At the HSE06 level, Zn_Al-Ge_Al in AlN (charge +1, spin 1/2, about C1 symmetry, nucleus: N with 3 Al at 1.84 to 1.89 Å and 1 Zn at 1.96 Å, 3.29 Å from the atom with the most spin) shows a ¹⁴N principal hyperfine coupling constant (smallest in magnitude) of -1.13 MHz, an intermediate-magnitude principal value of the ¹⁴N hyperfine tensor of -1.18 MHz, a largest-magnitude principal value of the ¹⁴N hyperfine tensor of 8.68 MHz and a core-polarization contribution to the ¹⁴N isotropic hyperfine coupling constant of -3.18 MHz. At the HSE06 level, C_N-C_B in h-BN (at the measured lattice, charge -1, spin 1/2, about C2v symmetry, nucleus: N with 1 C at 1.42 Å and 2 B at 1.44 to 1.46 Å, 1.42 Å from the atom with the most spin, mean of 2 alike) shows a ¹⁴N principal hyperfine coupling constant (smallest in magnitude) of -6.63 MHz, an intermediate-magnitude principal value of the ¹⁴N hyperfine tensor of -6.81 MHz, a largest-magnitude principal value of the ¹⁴N hyperfine tensor of -6.91 MHz and a core-polarization contribution to the ¹⁴N isotropic hyperfine coupling constant of 0.95 MHz.